First-principles data

Task: estimate the DFT-PBE result for C1 N2 Ti2 V1 (space group No. 164) (+0.8% axial strain in the [0001] direction) (remark: doubtful).
Answer: lattice constant a 2.988 angstrom, lattice constant c 7.383 angstrom, theoretical density 5.431 g/cm³, nearest-neighbor distance averaged over all atoms 2.111 angstrom, minimum first-shell coordination distance d$_{min}$ of Ti 2.134 angstrom and maximum distance from Ti to its first-shell neighbors 2.135 angstrom

Q: What does DFT-PBEsol give for TiVMoN3 (space group P3m1)?
A: The lattice constant a is 2.920 angstrom, the lattice constant c is 7.471 angstrom, the theoretical density is 7.127 g/cm³, the nearest-neighbor distance averaged over all atoms is 2.071 angstrom, the minimum first-shell coordination distance d$_{min}$ of V is 2.015 angstrom and the maximum distance from V to its first-shell neighbors is 2.092 angstrom.

Task: estimate the DFT-PBE result for V2O5 (space group Cmmm).
Answer: lattice constant a 3.640 angstrom, unit-cell edge length b 12.31 angstrom, lattice constant c 3.642 angstrom, theoretical density 3.702 g/cm³ and nearest-neighbor distance averaged over all atoms 1.820 angstrom
In the lab, V2O5 (Pmmn) shows a density of 3.357 g/cm³.

Task: estimate the DFT-PBEsol result for a two-dimensional structure of Br1 Cl1 Ge4 P2 (in-plane uniaxial ε = +1.5%, ⊥ shortest lattice translation).
Answer: lattice constant a 3.693 angstrom, unit-cell edge length b 4.495 angstrom, nearest-neighbor distance averaged over all atoms 2.462 angstrom, vertical height h between the lowest and highest atoms 8.300 angstrom, minimum first-shell coordination distance d$_{min}$ of P 2.397 angstrom and maximum distance from P to its first-shell neighbors 2.466 angstrom